Simulation summary

At the r2SCAN+rVV10 level, the band of the torsion of OH bonded to Hf (the higher in wavenumber of 2 such; one mode per cell) at the reacting site before the step O-HfCl(OH)2* + H2O → O-Hf(OH)3* + HCl (earlier: HfCl4 binds at O-H and loses Cl as HCl, then H2O replaces the grafted group's Cl with OH, releasing HCl (twice)) on α-cristobalite SiO2(101) slab bearing 4.9 single silanols (≡Si-OH) per square nanometer of surface (simulation cell of 1.6 nm²) (remark: such values missed their lab check in r2SCAN+rVV10; less sure, as it couples to atoms that were held) shows a harmonic wavenumber of 458 cm-1 and a harmonic wavenumber with D in place of H of 347 cm-1.